First-principles data

diamond cubic Si (space group Fd-3m), Se–vacancy pair (V_Si–Se_Si), charge 0, spin 1, about C3v symmetry, nucleus: Se with 3 Si at 2.43 Å, part of the defect, 3.71 Å from the atom with the most spin by r2SCAN on HSE06 geometries (remark: the ground state is unsure) → net spin within the atom's Voronoi cell 0.018 electrons